WFe2Ni2 (C2/m) was studied in r2SCAN, where its Vzz(W) equals 4.18 ×10²¹ V/m², its EFG asymmetry parameter η at the W site equals 0.02, its Vzz(Fe) equals 1.60 ×10²¹ V/m², its EFG asymmetry parameter η at the Fe site equals 0.43, its Vzz(Ni) equals -1.67 ×10²¹ V/m² and its EFG asymmetry parameter η at the Ni site equals 0.28.
Within r2SCAN+U+rVV10, Cs₂KNiBr₆ (P-3m1) is found to have a Vzz(Cs) of 6.02 ×10²¹ V/m², an EFG asymmetry parameter η at the Cs site of 0.00, a Cs NQCC (absolute value) of 0.500 MHz, a highest zero-field quadrupole resonance frequency of the Cs nuclei of 0.107 MHz, a Vzz(K) of -2.29 ×10²¹ V/m² and an EFG asymmetry parameter η at the K site of 0.00.
Within r2SCAN+rVV10, C₁₀H₈F₃NO₃S (P2₁) is found to have a Vzz(N) of -9.81 ×10²¹ V/m², an EFG asymmetry parameter η at the N site of 0.22, a N NQCC (absolute value) of 4.85 MHz, a highest zero-field quadrupole resonance frequency of the N nuclei of 3.91 MHz, a Vzz(S) of -20.3 ×10²¹ V/m² and an EFG asymmetry parameter η at the S site of 0.36.
MnVBr₄ (P2/m) was studied in r2SCAN+U+rVV10, where its Vzz(Mn) equals 0.27 ×10²¹ V/m², its EFG asymmetry parameter η at the Mn site equals 0.89, its Mn NQCC (absolute value) equals 2.12 MHz, its highest zero-field quadrupole resonance frequency of the Mn nuclei equals 0.571 MHz, its Vzz(V) equals 0.12 ×10²¹ V/m² and its EFG asymmetry parameter η at the V site equals 0.60.
Within r2SCAN, Ba3TeO6 (R-3) is found to have a Vzz(Ba) of 7.89 ×10²¹ V/m², an EFG asymmetry parameter η at the Ba site of 0.60, a Ba NQCC (absolute value) of 45.0 MHz and a highest zero-field quadrupole resonance frequency of the Ba nuclei of 23.9 MHz.
TiNb₂Mo₆ (P-1) was studied in r2SCAN, where its Vzz(Ti) equals 1.44 ×10²¹ V/m², its EFG asymmetry parameter η at the Ti site equals 0.19, its Ti NQCC (absolute value) equals 8.58 MHz, its highest zero-field quadrupole resonance frequency of the Ti nuclei equals 1.83 MHz, its Vzz(Nb) equals 2.05 ×10²¹ V/m² and its EFG asymmetry parameter η at the Nb site equals 0.47.
ZnRhTeO6 (P-31c) was studied in r2SCAN, where its Vzz(Te) equals 5.87 ×10²¹ V/m², its EFG asymmetry parameter η at the Te site equals 0.00, its Vzz(O) equals -11.7 ×10²¹ V/m², its EFG asymmetry parameter η at the O site equals 0.46, its O NQCC (absolute value) equals 7.25 MHz and its highest zero-field quadrupole resonance frequency of the O nuclei equals 2.09 MHz.
Within r2SCAN, Y₂NiGe₆ (Cmmm) is found to have a Vzz(Y) of -1.70 ×10²¹ V/m², an EFG asymmetry parameter η at the Y site of 0.71, a Vzz(Ni) of -2.36 ×10²¹ V/m², an EFG asymmetry parameter η at the Ni site of 0.25, a Ni NQCC (absolute value) of 9.25 MHz and a highest zero-field quadrupole resonance frequency of the Ni nuclei of 4.67 MHz.